Simulation summary

FeOCl-type TiNBr by r2SCAN+D3(BJ) → lowest zone-centre optic mode frequency (negative when imaginary) 73.42 cm-1, orientation-averaged phonon thermal conductivity at 300 K 11.51 W/(m·K), average lattice thermal conductivity of the isotopically pure crystal at 300 K 11.71 W/(m·K)
CsInCl2 (C2/c) by r2SCAN meta-GGA → lowest zone-centre optic mode frequency (negative when imaginary) 23.60 cm-1, mean electronic dielectric constant ε∞ 3.244, n∞ (orientational average) 1.801